Formula, Space group, System, Theory, Remark, Result
the reaction CH3CHCHCH2* → CH2CHCHCH2* + H* on Rh(211), -, -, optB88-vdW//rev-vdW-DF2, not checked against measurements, reaction energy (each species adsorbed separately) -0.29 eV
niobium trialuminide, I4/mmm, "random substitution of aluminum by niobium, D0_22 phase, defects on 4% of Al sites, or 3.1 per 100 total sites", GGA-PBEsol, -, density of states at the Fermi level 0.21 states/(eV atom)
reaction Ir(C2H4)2Cp(g) + 18 HCOOH(g) → Ir(s) + 27 CO(g) + 31/2 H2(g) + 9 H2O(g), -, -, ωB97M(2) with measured sublimation enthalpies, the same calculation in ωB97M-V missed its lab check, reaction enthalpy at 298 K 15.99 eV
W(CH3)3 adsorbed on Si-terminated tetragonal WSi2(112), -, -, rev-vdW-DF2, "this method missed its lab check; some starts fell apart, so it may be short-lived", "formation energy (against W(s), CH4(g) and H2(g)) 2.63 eV"
gas-phase dissociative ionization e⁻ + SiH2(tBu) → SiH(tBu)⁺ + H + 2 e⁻, -, -, CCSD(T)//ωB97X-D3(BJ), not checked against measurements, thermochemical threshold energy at 0 K 10.76 eV
"organosilicate glass (SiCOH) in porous form (methyl:Si = 2:3, cell formula Si27C18O45H54)", -, "reaction Si-O + HCl → Si-Cl + H-O of one molecule with one Si-O bond, single typical site: bond length 1.62 Å, Si under attack with 3 O and 1 C neighbors, departing O with 2 Si neighbors and a bond angle of 141°", rev-vdW-DF2 on r2SCAN+rVV10 geometries, "barely checked against measurements; the glass is a bond-switching model; probably about 0.2 eV too low, to judge by coupled cluster on molecules", transition-state energy (relative to the free gas and the empty glass) 1.09 eV; activation barrier (from the molecule's lowest state beside the bond) 1.43 eV
"Si(NH2)2(OH)-NHSiH3 + N(CH3)4⁺/OH⁻ reaction in water (Si–N cleavage, silicon nitride cluster model)", -, "3 additional explicit water molecules, 1 M preassociated etchant, associative pathway", ωB97M-V/C-PCM//B3LYP-D4, this method missed its lab check, Gibbs energy of the product complex relative to the separated reactants (25 °C) -35.7 kJ/mol
amorphous In-Ga-Zn-O (In:Ga:Zn = 4:1:1), -, "In atom (neighbours O at 2.11, 2.15, 2.17, 2.21 and 2.27 Å; nearest metal Ga at 3.29 Å; 2.17 Å from the defect) at an O vacancy (charge +2; the missing O was bonded to 3 In and 1 Ga; nearest metals In at 2.2 Å, Ga at 2.2 Å, In at 2.4 Å, In at 2.7 Å and Zn at 3.0 Å)", r2SCAN ΔSCF, "not checked against measurements; a learned potential made the glass; includes a lasting rearrangement of the glass; without the cell's charged background, about 0.2 eV higher per unit of positive charge", core-level In 3d binding-energy shift (relative to its element's mean in the defect-free film) 0.69 eV
atomic chlorine adsorbed on the Si-terminated (110) surface of Mo3Si with 3.0 preadsorbed C6H6 per nm², -, surface cell area 2.03 nm², rev-vdW-DF2, this method missed its lab check on clean surfaces; the clean surface's cell may differ in width, change in adsorption energy from the clean surface (positive if weaker) -0.16 eV
gaseous HNSi, -, name: iminosilylene, PBE0-D3(BJ)//ωB97X-D3(BJ), -, vertical ionization energy 10.40 eV; adiabatic ionization energy 10.09 eV
"capacitor at V = 0 (film: wurtzite Ga0.67Sc0.33N (0001), both electrodes: NbN (111) with Nb termination)", -, "8 cation layers thick, ordered alloy with minority cations in zigzag chains, rock-salt NbN strained to match the film, abrupt interfaces, single domain", r2SCAN+rVV10, this method missed its lab check; the electrode is strained by up to 6.2%; includes any change in the interface's bonding, "change in the electron barrier on polarization switching (pointing away from the electrode minus toward it) 0.13 eV; change in the electron barrier on polarization switching (pointing away from the electrode minus toward it, scaled to a thick film) 0.13 eV; effective screening length 0.005 Å"
amorphous SiO2 with 4.1 OH per nm², -, "reaction [CH3O3S]* + HfCp(NMe2)3 → NMe2* + [CH3O3S]Hf(C5H5)(NMe2)2 (HfCp(NMe2)3 = (cyclopentadienyl)tris(dimethylamido)hafnium) at a full inhibitor layer of methanesulfonic acid (bound by MeSO3H + OH* → CH3SO3* + H2O; 3.4 per nm²), 1.45 nm² cell", ωB97M-V//r2SCAN+rVV10, not checked against measurements; an unconfirmed saddle; one patch of a glass that a learned potential made; the slab has a lower form, transition-state energy (relative to the separated reactants) 0.28 eV; activation barrier (from the adsorbed state) 1.13 eV
the aqueous cleavage of the Si-O bond of Si(OH)3-OB(OH)2 (a cluster model of borosilicate glass) by HF, -, "3 further explicit waters, etchant at 1 mol/L, an alternative to the lowest path found, associative path", r2SCAN-D4/SMD//B3LYP-D4, this method missed its lab check, Gibbs energy barrier at 25 °C (largest rise from the reactants or any minimum reached first) 58.0 kJ/mol
baddeleyite-type hafnium(IV) oxide, -, "As-on-Hf substitution, charge +1, atom: Hf with 7 O at 2.03 to 2.28 Å, 3.8 Å from the defect", r2SCAN ΔSCF, "such values missed their lab check, which had only other elements; the frozen core may make Hf's shifts 10 to 20% too large", core-level Hf 4f binding-energy shift (relative to the perfect crystal) 0.48 eV; initial-state part of the Hf 4f shift (relative to the perfect crystal) 0.51 eV; final-state (screening) part of the Hf 4f shift (relative to the perfect crystal) -0.03 eV
adsorbate-free Cu (111) facet, -, "Si atom (in SiH3; bonded to 3 H, and to 3 Cu of the surface; one of 2 alike) of reacted Si2H6 (split into 2 × SiH3 (on Cu)), coverage 1.14 × 10¹⁴ cm⁻²", PBEsol ΔSCF on r2SCAN+rVV10 geometries, "its lab check passed, but had no case like this; other products may be lower", "core-level Si 2p3/2 binding energy (from the Fermi level, calibrated to one measured line) 99.65 eV"
gaseous NbBr3, -, name: niobium tribromide, binary-encounter-Bethe (BEB) theory on Hartree-Fock orbitals with an ωB97M-V threshold, not checked against measurements; Hartree-Fock's electronic state may differ from DFT's, "electron-impact ionization rate coefficient (Maxwellian electrons, kT = 2 eV) 4.9e-16 m³/s; electron-impact ionization rate coefficient (Maxwellian electrons, kT = 3 eV) 4e-15 m³/s; electron-impact ionization rate coefficient (Maxwellian electrons, kT = 5 eV) 2.5e-14 m³/s; electron-impact ionization rate coefficient (Maxwellian electrons, kT = 10 eV) 1.2e-13 m³/s"